Computed values

AgCuInCl$_{6}$ (silver copper indium chloride) (C2)
functional: DFT (r2SCAN)
net moment: 0.11 μB/atom

Sc$_{5}$Cu$_{3}$ intermetallic (P4/mmm)
functional: DFT (r2SCAN)
net moment: 0.00 μB/atom

K$_{2}$NbI$_{8}$ (potassium niobium iodide) (C2/m)
functional: r2SCAN+rVV10
net moment: 0.02 μB/atom

Br$_{4}$Cl$_{2}$CrRb$_{2}$ (Cmme)
functional: r2SCAN+U+rVV10
net moment: 0.00 μB/atom

Sr$_{2}$OsO$_{5}$ (strontium osmium oxide) (Pnma)
functional: DFT (r2SCAN)
net moment: 0.00 μB/atom

Ta$_{2}$VPd$_{9}$ intermetallic (P4/mmm)
functional: DFT (r2SCAN)
net moment: 0.00 μB/atom

Mn2SnS4 (Imma)
functional: DFT (r2SCAN)
net moment: 0.00 μB/atom

Li4FeGeO6 (C2)
functional: r2SCAN+U
net moment: 0.00 μB/atom

Fr$_{2}$Mn$_{3}$Cl$_{8}$ (francium manganese chloride) (C2/m)
functional: r2SCAN+U+rVV10
net moment: 0.00 μB/atom

La$_{2}$YSb$_{2}$ (lanthanum yttrium antimonide) (P4/mbm)
functional: r2SCAN+rVV10
net moment: 0.16 μB/atom

CsCoBr3 (C2/m)
functional: r2SCAN+U+rVV10
net moment: 0.00 μB/atom

Y₂CoNiC (P4/mmm)
functional: DFT (r2SCAN)
net moment: 0.00 μB/atom